Simulation summary

When aqueous [RuF(OH)2(H2O)3]⁺ (octahedral, triplet) is calculated with B3LYP-D4/C-PCM with no outer waters, the O-H bond length of the most positive H is 0.975 Å, the zero-point energy is 278.9 kJ/mol and the coordination number of Ru is 6.
When one HCl molecule in amorphous SiOCN containing 11 atomic percent hydrogen (modeled as Si40O40N18C10H14) is calculated with transition-state theory on r2SCAN on r2SCAN+rVV10 geometries (remark: not checked against measurements; the glass is a bond-switching model; for the intact gas, which may also react with the glass; uncertain by an order of magnitude or more; a real film may be far more permeable), the log10 of the permeability in mol/(m s Pa) (dilute gas, 200 °C, median over 5 cells) is -30.6 and the log10 of the permeability in mol/(m s Pa) (dilute gas, 400 °C, median over 5 cells) is -26.0.
When half-Heusler SnInLi (r2SCAN structure) is calculated with r2SCAN with spin–orbit coupling + Boltzmann transport with a constant mean free path (remark: not checked against measurements; its Fermi surface is small, so slight doping could change this greatly), the transverse orbital magnetoresistance Δρ/ρ (averaged over three axes, with field times mean free path at 100 T nm) is 5.6 %, the transverse orbital magnetoresistance Δρ/ρ (averaged over three axes, with field times mean free path at 1000 T nm) is 260 %, the longitudinal orbital magnetoresistance Δρ/ρ (averaged over three axes, with field times mean free path at 100 T nm) is 4.5 % and the longitudinal orbital magnetoresistance Δρ/ρ (averaged over three axes, with field times mean free path at 1000 T nm) is 96 %.
We ran B3LYP-D4/C-PCM on TS2 for Ga–O cleavage in Ga(OH)2(H2O)-OGa(OH)2(H2O) (Ga2O3 cluster model) by F⁻ in water (3 further explicit waters, etchant at 1 mol/L, a path on which the metal first binds the new group; at this point: Ga-O breaks) and found that its Ga-O distance (bond to the leaving group) is 2.734 Å and its magnitude of the imaginary frequency is 82 cm-1.
When HfO2 (polar orthorhombic, No. 29) doped with Y on 12.5% of cation sites and F on 6.25% of anion sites (stress-free, one quasi-random Hf28Y4O60F4 cell, uniform polarization reversal with oxygen crossing the cation planes, through Pbcm) is calculated with r2SCAN+rVV10 (remark: this method missed its lab check; real films switch at far lower fields), the intrinsic coercive field from the path's steepest slope (forward) is 18.1 MV/cm and the intrinsic coercive field from the path's steepest slope (backward) is 17.0 MV/cm.
When an O atom (neighbours Zn at 1.86 Å (which has 4 O), Zn at 1.91 Å (4 O), In at 2.11 Å (5 O)) in amorphous InGaZnO4 with a low mass density of 5.24 g cm⁻³ (defect-free, quenched sample 3, 1 eV broadening, energy scale calibrated to ZnO's measured peak) is calculated with r2SCAN with half a core hole (remark: such values missed their lab check; a learned potential made the glass), the onset of the O K-edge absorption (where the cross-section reaches 0.25 Mb) is 531.48 eV, the centroid of the O K-edge absorption (over 528 to 548 eV) is 538.69 eV, the peak energy of the O K-edge absorption (1st of 2 peaks) is 533.8 eV and the peak energy of the O K-edge absorption (2nd of 2 peaks) is 536.7 eV.
When H2S on clean Re(0001) (coverage 0.95 per nm², intact) is calculated with r2SCAN+rVV10 (remark: at best metastable, as a reacted form is lower in r2SCAN+rVV10), the deformation energy of the surface is 0.14 eV, the deformation energy of the adsorbate is 0.02 eV, the interaction energy of the deformed adsorbate and surface is -1.43 eV, the nonlocal dispersion term of the adsorption energy is -0.27 eV, the zero-point energy change on adsorption is 0.10 eV and the highest harmonic wavenumber of the adsorbate is 2438 cm-1.
We ran PBE0-D3(BJ)//ωB97X-D3(BJ) on the gas-phase dissociative ionization e⁻ + TiCl3(NHMe) → TiCl2(NHMe) + Cl⁺ + 2 e⁻ (remark: not checked against measurements) and found that its thermochemical threshold energy at 0 K is 17.01 eV.
When interstitial C near the interface of SiO2 with the polar 4H-SiC faces, (0001) and (000-1) (6.1 Å into the 4H-SiC from interface 2, the C face, (000-1), of 4H-SiC against SiO2, bonded to 1 C + 2 Si at charge +2, bonded to 4 Si at charge -2, Fermi level at the VBM of 4H-SiC, against graphite) is calculated with HISS (remark: one site in one model; the defect moves or rebonds away from this site; not checked against measurements), the formation energy (charge -2) is 12.62 eV.
When an Au_Si center in α-quartz SiO2 (space group P3_221) (charge -2, spin 1/2, about C1 symmetry, nucleus: O with 1 Si at 1.57 Å and 1 Au at 1.97 Å, 1.97 Å from the atom with the most spin, the lower in isotropic coupling's size of 2 such) is calculated with HSE06 hybrid DFT, the net p spin on the atom (in its PAW sphere) is 0.041 electrons.
We ran r2SCAN meta-GGA on a Fe_Si center in β-Si3N4 (remark: this charge state isn't settled) and found that its Bader charge of the Fe atom (defect charge +1) is 1.52 e.
When an isolated pair of neutral Cl and W atoms (lowest electronic state found, head-on collision, by centre-of-mass energy) is calculated with scalar-relativistic CCSD(T) (remark: not checked against measurements; lacks spin-orbit coupling, which matters here), the distance of closest approach (at 1 eV) is 1.725 Å, the distance of closest approach (at 3 eV) is 1.663 Å, the distance of closest approach (at 10 eV) is 1.523 Å, the distance of closest approach (at 30 eV) is 1.322 Å and the distance of closest approach (at 100 eV) is 1.061 Å.
When the aqueous complexation of [Hf(OH)2(H2O)6]²⁺ by NH2OH yielding [Hf(NH2O)(OH)(H2O)5]²⁺ + 2 H2O (ligand, in any protonation state: hydroxylamine) is calculated with ωB97M-V/SMD//B3LYP-D4 with 12 explicit outer waters (remark: not checked against measurements, and ωB97M-V/SMD's mean absolute error on binding constants is 1.8 log units), the log10 of the equilibrium constant at 25 °C is 4.4 and the standard Gibbs energy of reaction at 25 °C is -24.9 kJ/mol.
We ran ωB97M-V//ωB97X-D3(BJ) on the gas-phase dissociation ZnH(OSiMe3)⁺ → ZnH + OSiMe3⁺ (rearranged) (remark: not checked against measurements) and found that its dissociation energy at 0 K is 1.66 eV.
When H⁻ formation from gas-phase CHI3⁻ by neutral loss of CI3 is calculated with ωB97M-V//ωB97X-D3(BJ) (remark: not checked against measurements), the dissociation energy at 0 K is 4.62 eV.
We ran LAK on r2SCAN geometries on an O atom (bonded to 4 In; 3.74 Å from the defect) at interstitial H (charge -1; as a hydroxyl; nearest metals In at 2.6 Å, In at 2.7 Å, In at 3.0 Å, In at 3.1 Å and In at 3.2 Å) in In2O3 (amorphous) (remark: such values missed their lab check; a learned potential made the glass; it may ionize in a larger cell; metals trap two of the electrons, and in HSE06 such forms are almost never as stable as charge +1; includes a lasting rearrangement of the glass) and found that its quadrupole coupling C_Q of ¹⁷O is -2.27 MHz.
We ran HSE06 hybrid DFT on an O_i center in rutile SnO2 (in its lowest form at each charge) (remark: the supercell may bias an open shell's anisotropy; not checked against measurements) and found that its change in formation energy at a hydrostatic volume change of -1.5% (charge +1, Fermi level at the valence band top) is 171 meV, its change in formation energy at a hydrostatic volume change of +1.5% (charge +1, Fermi level at the valence band top) is -173 meV, its change in formation energy at -2% biaxial strain in the (001) plane (charge +1, Fermi level at the valence band top) is 242 meV, its change in formation energy at +2% biaxial strain in the (001) plane (charge +1, Fermi level at the valence band top) is -258 meV, its change in formation energy at -1% strain under uniaxial stress along [100] in the most favourable orientation (charge +1, Fermi level at the valence band top) is 20 meV and its change in formation energy at +1% strain under uniaxial stress along [100] in the most favourable orientation (charge +1, Fermi level at the valence band top) is -33 meV.
We ran ωB97M-V/SMD//B3LYP-D4 on cleavage of the Si–O bond in Si(CH3)2F-OSiH3, a molecular model of low-k organosilicate glass, by aqueous HF + H3O⁺ (3 further explicit waters, etchant at 1 mol/L, its parts already together, direct path with no adduct) (remark: this method missed its lab check) and found that its Gibbs energy of the reactant complex relative to the separated reactants (25 °C) is 31.0 kJ/mol, its Gibbs energy of the transition state relative to the separated reactants (Si-F forms, Si-O breaks and 3 H transfers, 25 °C) is 87.5 kJ/mol and its Gibbs energy of the product complex relative to the separated reactants (25 °C) is 19.5 kJ/mol.
When O2 adsorbed at the bare (10-10) facet of GaN (coverage 1.01 per nm², intact) is calculated with r2SCAN+rVV10, the deformation energy of the surface is 0.63 eV, the deformation energy of the adsorbate is 1.64 eV, the interaction energy of the deformed adsorbate and surface is -2.95 eV, the nonlocal dispersion term of the adsorption energy is -0.14 eV, the zero-point energy change on adsorption is 0.07 eV and the highest harmonic wavenumber of the adsorbate is 888 cm-1.
When the 4-formula-unit SrTiO3 perovskite supercell with 1 Zr substituted for Ti ((001) film at -3% biaxial strain, space group P4, pseudocubic axes a ≤ b) is calculated with r2SCAN+rVV10 (remark: this method missed its lab check; for one orientation of the dopants; the cell is polar, so this may be a frozen ferroelectric's response; r2SCAN+rVV10 missed a lab check of how strain shifts anatase's soft mode; omits the quantum motion that keeps real SrTiO3 non-polar), the soft-mode frequency along a is 146 cm-1, the soft-mode frequency along b is 146 cm-1, the soft-mode frequency along c is 161 cm-1, the soft-mode share of the ionic permittivity along a is 0.23, the soft-mode share of the ionic permittivity along b is 0.23 and the soft-mode share of the ionic permittivity along c is 0.41.
We ran r2SCAN on r2SCAN+rVV10 geometries on an N atom (bonded to 2 C and Hf; one of 2 alike) of intact adsorbed Hf(NMe2)4 on NiAl(110) (clean surface) (coverage 1.08 per nm²) and found that its Bader charge of N (ground state) is -1.28 e.
When a Sb_Y center in cubic Y2O3 (space group Ia-3) (on the 8a site with 6 O neighbours at a mean 2.28 Å) is calculated with HSE06 hybrid DFT (remark: the host's gap may be too narrow), the transition level above valence band (+2/0) is 3.13 eV, the transition level below conduction band (+2/0) is 2.52 eV, the transition level above valence band (0/-2) is 4.60 eV and the transition level below conduction band (0/-2) is 1.06 eV.
When the etch step (*Ge)2(*GeH)Si(OH) + HF(g) + H2O(g) → (*Ge)2(*GeH)SiF + H2O(g) + H2O(g) (HF replacing OH, with H2O as the proton's relay) on (100)-oriented Si0.5Ge0.5 with every surface dimer passivated as Si–OH and Ge–H, on alternate sides of the dimer row (at the Si that starts bonded to O at 1.66, Ge at 2.39, Ge at 2.39 and Ge at 2.46 Å, whose 1.66 Å bond breaks, 1.22 nm² cell) is calculated with r2SCAN+rVV10 (remark: its k-points omit Γ, so the gap may be too wide; one random arrangement of the alloy; the saddle covers only part of the step), the calculated gap of the thin slab with its surface states (at the transition state) is 1.43 eV.
We ran DFT (PBEsol) on polar o-ZrO2 (Pca2_1) with a cation sublattice that is 12.5% V and 3.12% vacant, the vacancies compensating the V (stress-free, one quasi-random Zr27V4O64 cell, uniform polarization reversal with oxygen crossing the cation planes, through Pbcm) (remark: the same calculation in r2SCAN+rVV10 missed its lab check; real films switch at far lower fields) and found that its intrinsic coercive field from the path's steepest slope (forward) is 18.9 MV/cm and its intrinsic coercive field from the path's steepest slope (backward) is 27.0 MV/cm.
We ran transition-state theory with Eckart tunneling on ωB97M-V//ωB97X-D3(BJ) on the gas-phase reaction Hf(CH3)2Cp2 + SiH(NH2)3 → HfH(CH3)Cp2 + Si(CH3)(NH2)3 (second reactant: a molecular model of a hydride on nitride; surface modeled: silicon nitride) (remark: not checked against measurements) and found that its log10 of the reaction probability per collision (100 °C, high-pressure limit) is -19.0, its log10 of the reaction probability per collision (200 °C, high-pressure limit) is -16.7, its log10 of the reaction probability per collision (300 °C, high-pressure limit) is -15.2 and its log10 of the reaction probability per collision (400 °C, high-pressure limit) is -14.1.
We ran PBEsol on HSE06 geometries on C on O's site in wurtzite ZnO (space group P63mc) (charge 0, spin 1, about C1 symmetry, nucleus: O with 4 Zn at 1.98 to 2.01 Å, 3.15 Å from the atom with the most spin) (remark: the sign means little, as η is near 1) and found that its quadrupole coupling eQVzz/h of ¹⁷O is -0.36 MHz.
We ran RPBE on r2SCAN geometries on As_Rh at the ISF on the (111) plane in cubic Rh (space group Fm-3m) (remark: not checked against measurements) and found that its segregation energy (on the site nearest the fault plane, negative if bound) is -0.107 eV.
We ran harmonic transition-state theory on r2SCAN+rVV10//rev-vdW-DF2 on the reaction N(CH3)2* + H2O* → HN(CH3)2* + OH* on W(110) (remark: the same calculation in rev-vdW-DF2 missed its lab check on barriers) and found that its log10 of the forward rate constant in s⁻¹ (200 °C, per site at unit coverages) is 7.5, its log10 of the forward rate constant in s⁻¹ (300 °C, per site at unit coverages) is 8.4, its log10 of the forward rate constant in s⁻¹ (400 °C, per site at unit coverages) is 9.0 and its log10 of the backward rate constant in s⁻¹ (300 °C, per site at unit coverages) is 4.0.
We ran r2SCAN meta-GGA on an O atom (bonded to 2 In, 1 Ga and 1 Zn; 2.78 Å from the defect) at an O vacancy holding one H (charge +1; as H on metal; the missing O was bonded to 1 Ga and 3 Zn; nearest metals Ga at 1.7 Å, Zn at 1.9 Å, Zn at 2.5 Å, Zn at 2.6 Å and Zn at 3.2 Å) in amorphous phase of In-Ga-Zn-O with 1:1:4 cation stoichiometry (remark: such values missed their lab check; a learned potential made the glass; includes a lasting rearrangement of the glass) and found that its quadrupole coupling C_Q of ¹⁷O is -1.84 MHz and its field-gradient asymmetry η is 0.61.
When V_Al-mediated Y_Al diffusion in wurtzite AlN (path: the lowest for long-range travel within one plane, charge -3) is calculated with HSE06 hybrid DFT (remark: a rival form or path lies close; not checked against measurements), the migration volume (positive if pressure raises the barrier) is -0.2 Å³, the slope of the migration barrier with tensile biaxial strain in the (001) plane is 206 meV/%, the slope of the migration barrier with tensile strain under uniaxial stress along [100] (minimum over orientations) is 6 meV/% and the slope of the migration barrier with tensile strain under uniaxial stress along [100] (maximum over orientations) is 180 meV/%.
When the Cl adatom on H-terminated Ge(111), each top Ge atom bearing one H (coverage 0.80 per nm²) is calculated with r2SCAN+rVV10 (remark: not checked against measurements; at best metastable, as a reacted form is lower in r2SCAN+rVV10; a bond of the surface opens), the adsorption energy (negative if bound) is -1.43 eV and the adsorption energy (against half a free Cl2 molecule) is -0.12 eV.
When aluminum-on-hafnium-site plus hafnium monovacancy pair in orthorhombic AlHf (space group Cmcm) is calculated with r2SCAN meta-GGA (remark: not checked against measurements; its lowest form is Al vacancy plus 2 × Al on Hf's site; a lower path may exist), the migration volume (along a) is 7.1 Å³, the Vineyard attempt frequency (along a) is 1.5 THz and the magnitude of the saddle's imaginary frequency (along a) is 1.6 THz.